First-principles data

compound & space group & functional & DOS at the Fermi level [per eV per atom] \\
\hline
Y$_2$Ir$_5$InB$_2$ & P4/mbm, No. 127 & DFT-r2SCAN & 0.23 \\
FeOTe & Cmmm, No. 65 & DFT-r2SCAN & 0.51 \\
GdNiC2 & Amm2 & DFT-r2SCAN & 0.25 \\
Y$_6$Zn$_5$Si & Cmmm, No. 65 & DFT-r2SCAN & 0.80 \\
RbCuScSe3 & P21/m & r2SCAN+rVV10 & 0.44 \\
La$_3$Pt$_4$Al$_2$ & C2/m, No. 12 & DFT-r2SCAN & 0.61 \\
HfPoS & P3m1, No. 156 & r2SCAN+rVV10 & 0.27 \\
Sr6RhAg2 & P21/c & DFT-r2SCAN & 0.58 \\
SrPd$_5$Ag$_7$ & Imm2, No. 44 & DFT-r2SCAN & 0.32 \\
SrRhPdGe$_2$ & I-4m2, No. 119 & DFT-r2SCAN & 0.61 \\
La$_3$NiPt & C2/m, No. 12 & DFT-r2SCAN & 0.91 \\
Ba$_2$RuIr$_3$O$_{12}$ & Cm, No. 8 & DFT-r2SCAN & 0.25 \\